Fr₂O (P-3m1, #164) by r²SCAN+rVV10 -> net magnetic moment μ 0.00 μB per atom
Dy₂O₃ (R-3c, #167) by r2SCAN meta-GGA -> volumetric mass density 8.54 g/cm³, energy relative to the most stable decomposition products 50 meV atom⁻¹ [experiment: Dy2O3 (bcc, Ia-3): density = 8.15 g/cm³]
Zr₂Au₂C (P-3m1, #164), (0001) surface plane by r2SCAN meta-GGA -> r²SCAN ΔE_ads(F) -0.52 eV
Na₅B₆C₂N₄ (P-3, #147) by r²SCAN+rVV10 -> volumetric mass density 1.42 g/cm³, energy relative to the most stable decomposition products 51 meV atom⁻¹, E_coh per atom 5.27 eV/atom, electronic DOS g(EF) 0.09 per eV per atom
CaCdMn₁₁Al₇Si₁₁O₄₄(AsO₄) (P1, #1) by r²SCAN+U -> ΔHf -2.80 eV/atom
NiSeS (Pmn21), (011) surface by r²SCAN+rVV10 (remark: may be polar) -> surface formation energy 0.83 J m⁻²
SmCo2RuB2 (Cmmm) by r2SCAN meta-GGA (remark: 4f moments left out) -> ferromagnetic stabilization energy relative to the lowest competing magnetic order -24 meV per magnetic atom
CuZnAl₂Si₃BN₈ (P-4, #81) by HSE06 hybrid DFT -> calculated minimum direct band gap 4.15 eV, volumetric mass density 4.32 g/cm³
SrLaPTe (R3m), (11-20) surface by r2SCAN meta-GGA (remark: on (11−20), next to La, P and Sr) -> energy of dissociatively adsorbed H₂ with adjacent fragments, using the r²SCAN functional -0.56 eV
Re2Al (I4/mmm), (105) surface by r2SCAN meta-GGA -> surface formation energy 3.09 J m⁻²
Mg2BN2Br (P-6m2) by r²SCAN+rVV10 -> net magnetic moment μ 0.00 μB per atom
B1 ZnS by G0W0 with the Wannier-Mott model (from r²SCAN) -> lowest G₀W₀-BSE excitation energy at Q = 0 3.48 eV
Rb₂ZnO₂ (Ibam, #72) by r²SCAN+rVV10 -> rigidity modulus 13 GPa, Young's modulus of elasticity 36 GPa
TaPt3 (Pm-3m) by r2SCAN meta-GGA -> volumetric mass density 20.32 g/cm³, E_coh per atom 6.82 eV/atom, electronic DOS g(EF) 1.307 per eV per atom
ZnBeGeSiN₄ (Pc, #7), (210) surface plane by r2SCAN meta-GGA -> surface formation energy 2.14 J m⁻²
Ag₅Al₃Se₆I₂ (I-43m, #217) by r²SCAN+rVV10 -> ΔHf -0.57 eV/atom
SrLa3Al2Ir2O12 (R-3) by r2SCAN meta-GGA -> net magnetic moment μ 0.05 μB per atom
CsRb3V4F12 (P63/mmc) by r²SCAN+U -> V/N 16.4 Å³ per atom
HfTa₂ (C2/m, #12) by r2SCAN meta-GGA -> net magnetic moment μ 0.00 μB per atom
BaLa6ThAs7O (P4/mmm) by r²SCAN+rVV10 -> calculated energy band gap 0.00 eV
SnSiO4 (I41md) by a fit to the RPA's screening (on r²SCAN's bands) -> inverse screening length μ 1.51 Å⁻¹
Sr₄Ti₃GeO₁₂ (Im-3m, #229) by r2SCAN meta-GGA -> rigidity modulus 125 GPa, Young's modulus of elasticity 308 GPa
CrB-type YSi, (010) surface plane by r2SCAN meta-GGA -> Ead (intact N₂, r2SCAN) -0.81 eV
HfTa₂C₃ (C2/m, #12), interstitial H atom by r2SCAN meta-GGA -> H–host binding energy for a single guest atom -1.79 eV, volume occupied by a single inserted H atom 3.3 Å³, difference in total cell magnetic moment (with minus without one interstitial H atom) 0.00 μ_B
Zr₃B₄Bi₂ (P-3m1, #164) by r²SCAN+rVV10 -> V/N 16.1 Å³ per atom
Cs27Ga11Te10 (P3) by r2SCAN meta-GGA -> rigidity modulus 4 GPa, Young's modulus of elasticity 10 GPa
LaC₉ (Amm2, #38) by r²SCAN+rVV10 -> bulk modulus B 123 GPa
Pd₄SbTe₆I (P3m1, #156) by r²SCAN+rVV10 -> V/N 25.3 Å³ per atom
Cu₅FeS₄ (R3m, #160) by r2SCAN meta-GGA -> volumetric mass density 5.20 g/cm³, E_coh per atom 3.90 eV/atom [experiment: Cu5FeS4 (bornite, Pbca): density = 5.091 g/cm³ (X-ray)]
Pd₃Ti₂Ta₂O₁₂ (C2/m, #12), (11-1) surface plane by r²SCAN+U (remark: may be polar) -> surface formation energy 1.14 J m⁻²
KCuTiSe2S (Cmcm) by r2SCAN meta-GGA -> ΔHf -1.19 eV/atom
AgZnAuSiTe₄ (I-4, #82), interstitial H atom by the study of a defect (r²SCAN, against HSE06's band edges) -> defect formation energy (DFE) with EF at the center of the band gap, under defect-favoring growth conditions 1.52 eV